Computed values

We ran PBE+D3(BJ) on a 2D sheet of BiSbS3 (space group Cm, monoclinic) (1 layer) and found that its average nearest-neighbour interatomic distance is 2.554 angstrom, its thickness t measured between outermost atomic centres is 6.614 angstrom, its cell length a is 3.831 angstrom and its b is 14.13 angstrom. When PtNiGeSi(100) (space group Pmn21, orthorhombic) (3.5 Å film) is calculated with PBE, the average nearest-neighbour interatomic distance is 2.388 angstrom, the extent of the slab's atomic coordinates along the surface normal is 2.948 angstrom and the minimum atomic pair distance r_min is 2.346 angstrom. When cubic NbC(001) (11.2 Å film) is calculated with PBE, the average nearest-neighbour interatomic distance is 2.182 angstrom, the extent of the slab's atomic coordinates along the surface normal is 9.051 angstrom and the minimum atomic pair distance r_min is 2.098 angstrom. We ran PBEsol on the (010) surface of Pt2GeSi (space group Pmc21) (12.1 Å film) and found that its average nearest-neighbour interatomic distance is 2.407 angstrom, its extent of the slab's atomic coordinates along the surface normal is 10.57 angstrom and its minimum atomic pair distance r_min is 2.331 angstrom. We ran PBEsol on Rh2Sn(010) (space group Pnma, orthorhombic) (8.4 Å film) and found that its average nearest-neighbour interatomic distance is 2.619 angstrom, its extent of the slab's atomic coordinates along the surface normal is 6.605 angstrom and its minimum atomic pair distance r_min is 2.586 angstrom. When rock-salt LiI(110) (4.2 Å film) is calculated with PBEsol, the average nearest-neighbour interatomic distance is 2.686 angstrom, the extent of the slab's atomic coordinates along the surface normal is 2.432 angstrom and the minimum atomic pair distance r_min is 2.686 angstrom. When AgInSe2(11-20) (space group P3m1, trigonal) (8.6 Å film) is calculated with PBEsol, the average nearest-neighbour interatomic distance is 2.554 angstrom, the extent of the slab's atomic coordinates along the surface normal is 7.532 angstrom and the minimum atomic pair distance r_min is 2.479 angstrom. When the (11-20) surface of MnCo (space group P-6m2) (4.9 Å film) is calculated with PBEsol (remark: doubtful), the average nearest-neighbour interatomic distance is 2.352 angstrom, the extent of the slab's atomic coordinates along the surface normal is 3.811 angstrom and the minimum atomic pair distance r_min is 2.317 angstrom. We ran PBEsol on Pb2SSe(110) (space group P4/mmm, tetragonal) (9.0 Å film) and found that its average nearest-neighbour interatomic distance is 2.911 angstrom, its extent of the slab's atomic coordinates along the surface normal is 5.999 angstrom and its minimum atomic pair distance r_min is 2.826 angstrom. When AlPO4(001) (space group P21, monoclinic) (13.5 Å film) is calculated with PBE, the average nearest-neighbour interatomic distance is 1.584 angstrom, the extent of the slab's atomic coordinates along the surface normal is 10.10 angstrom and the minimum atomic pair distance r_min is 1.506 angstrom. When CuPt-ordered InGaSb2(11-20) (space group R3m, rhombohedral) (11.4 Å film) is calculated with PBE, the average nearest-neighbour interatomic distance is 2.727 angstrom, the extent of the slab's atomic coordinates along the surface normal is 9.902 angstrom and the minimum atomic pair distance r_min is 2.671 angstrom. When a 2D sheet of Al3BP4 is calculated with PBEsol, the average nearest-neighbour interatomic distance is 2.059 angstrom, the thickness t measured between outermost atomic centres is 0.000 angstrom, the cell length a is 7.495 angstrom, the average distance from B to its 3 nearest neighbors is 1.923 angstrom and the average distance from Al to its 3 nearest neighbors is 2.252 angstrom. We ran PBEsol on the (11-20) surface of CoCuAl3 (space group P3m1) (8.1 Å film) and found that its average nearest-neighbour interatomic distance is 2.395 angstrom, its extent of the slab's atomic coordinates along the surface normal is 6.225 angstrom and its minimum atomic pair distance r_min is 2.315 angstrom. When Heusler VMn2Al(110) (4.1 Å film) is calculated with PBEsol (remark: doubtful), the average nearest-neighbour interatomic distance is 2.351 angstrom, the extent of the slab's atomic coordinates along the surface normal is 2.709 angstrom and the minimum atomic pair distance r_min is 2.297 angstrom. We ran r2SCAN on SiO2(100) (space group I41/amd, tetragonal) (3.5 Å film) and found that its average nearest-neighbour interatomic distance is 1.679 angstrom, its extent of the slab's atomic coordinates along the surface normal is 2.216 angstrom and its minimum atomic pair distance r_min is 1.659 angstrom. When the (100) surface of WTiO4 (space group I-4m2) (3.9 Å film) is calculated with LDA, the average nearest-neighbour interatomic distance is 1.848 angstrom, the extent of the slab's atomic coordinates along the surface normal is 2.913 angstrom and the minimum atomic pair distance r_min is 1.777 angstrom.